* (SiO2)0.551(SrO)0.368(Al2O3)0.081 glass: r²SCAN with HSE06's shift (remark: a learned potential made the glass) calculated Tauc gap 6.234 eV, refractive index at 633 nm 1.613
* (ZrO2)0.864(Ta2O5)0.136 glass: r²SCAN+rVV10 (remark: a learned potential made the glass) harmonic heat capacity (500 K) 0.471 J/(g K), harmonic heat capacity (600 K) 0.487 J/(g K)